Computed values

## PtNiGeSi (Pmn2_1, orthorhombic), under uniaxial strain of +1.5% in the [010] direction
PBEsol results
longest Ni bond length in the first coordination shell: 3.069 Å
⟨ε⊥⟩: -0.611 %

## CoNi4Si10 (Immm, orthorhombic)
PBE results
longest Ni bond length in the first coordination shell: 2.368 Å

## Ni4ZnO5 (Immm, orthorhombic), +2% (001) biaxial strain
PBE results
longest Ni bond length in the first coordination shell: 2.162 Å
out-of-plane strain ε⊥ for the (001) orientation: -2.041 %

## Ni3Sn4 (C2/m), -1% biaxial strain in the (100) plane
PBEsol results
longest Ni bond length in the first coordination shell: 2.753 Å
out-of-plane strain ε⊥ for the (100) orientation: 0.993 %

## Zr2PtNi (Amm2, orthorhombic), -1.5% (001) biaxial strain
PBEsol results
longest Ni bond length in the first coordination shell: 2.928 Å
out-of-plane strain ε⊥ for the (001) orientation: 1.480 %

## FeNiB (Fmmm), -1% biaxial strain in the (100) plane
PBEsol results
longest Ni bond length in the first coordination shell: 2.098 Å
out-of-plane strain ε⊥ for the (100) orientation: 1.002 %

## Ni3Cu3Sn2 (Pmm2, orthorhombic), -1.2% (001) biaxial strain
LDA results
longest Ni bond length in the first coordination shell: 2.740 Å
out-of-plane strain ε⊥ for the (001) orientation: 1.570 %

## Ti2PtNiSi2 (Pmn2_1, orthorhombic), +0.75% (010) biaxial strain
PBEsol results
longest Ni bond length in the first coordination shell: 2.887 Å
out-of-plane strain ε⊥ for the (010) orientation: -0.633 %

## LaNiAl2 (Cmmm, orthorhombic), +1.5% (001) biaxial strain
PBEsol results
longest Ni bond length in the first coordination shell: 2.561 Å
out-of-plane strain ε⊥ for the (001) orientation: -1.304 %

## Pt3NiSi4 (Pm, monoclinic), +1% (001) biaxial strain
PBEsol results
longest Ni bond length in the first coordination shell: 2.838 Å
out-of-plane strain ε⊥ for the (001) orientation: -0.985 %

## rutile-type NiF2, +1.6% (001) biaxial strain
r2SCAN results
remark: doubtful
longest Ni bond length in the first coordination shell: 2.014 Å

## RuNiGe2 (Pmn2_1, orthorhombic), -3% (010) biaxial strain
r2SCAN results
longest Ni bond length in the first coordination shell: 2.548 Å
out-of-plane strain ε⊥ for the (010) orientation: 3.165 %

## Mn3Ni3Sn2 (Amm2), +1.2% biaxial strain in the (001) plane
PBEsol results
longest Ni bond length in the first coordination shell: 2.871 Å
out-of-plane strain ε⊥ for the (001) orientation: -1.106 %

## PdNiGe2 (P2_1/m, monoclinic), +1% (001) biaxial strain
PBE results
longest Ni bond length in the first coordination shell: 2.936 Å
out-of-plane strain ε⊥ for the (001) orientation: -1.202 %

## Ni2Cu3 (C2/m, monoclinic), under uniaxial strain of -1% in the [100] direction
r2SCAN results
longest Ni bond length in the first coordination shell: 2.516 Å
⟨ε⊥⟩: 0.275 %

## orthorhombic NiGe, -1.2% (001) biaxial strain
PBEsol results
longest Ni bond length in the first coordination shell: 2.806 Å
out-of-plane strain ε⊥ for the (001) orientation: 1.628 %

## PtNiSi2 (Pmn2_1, orthorhombic), -2.4% (010) biaxial strain
PBE results
longest Ni bond length in the first coordination shell: 2.892 Å
out-of-plane strain ε⊥ for the (010) orientation: 2.649 %

## PtNi3 (C2/m), +0.5% uniaxial strain along [001]
PBE results
longest Ni bond length in the first coordination shell: 2.630 Å
⟨ε⊥⟩: -0.151 %

## CoNiCuAl3 (Amm2, orthorhombic)
r2SCAN results
longest Ni bond length in the first coordination shell: 2.504 Å

## Fe3NiB4 (Imm2, orthorhombic), -1.2% (010) biaxial strain
PBEsol results
longest Ni bond length in the first coordination shell: 2.124 Å
out-of-plane strain ε⊥ for the (010) orientation: 1.262 %

## Co2NiCu (Pmm2, orthorhombic), -3.6% (001) biaxial strain
PBEsol results
longest Ni bond length in the first coordination shell: 2.508 Å
out-of-plane strain ε⊥ for the (001) orientation: 3.587 %

## MnCoPdNi (Pmm2, orthorhombic), +2.25% (100) biaxial strain
PBEsol results
longest Ni bond length in the first coordination shell: 2.749 Å
out-of-plane strain ε⊥ for the (100) orientation: -1.282 %

## Ni2GaBi (Pmn2_1, orthorhombic), -0.8% (001) biaxial strain
PBE results
longest Ni bond length in the first coordination shell: 2.980 Å
out-of-plane strain ε⊥ for the (001) orientation: 1.081 %

## NiCu5 (C2/m), -2% biaxial strain in the (001) plane
r2SCAN results
longest Ni bond length in the first coordination shell: 2.532 Å
out-of-plane strain ε⊥ for the (001) orientation: 1.456 %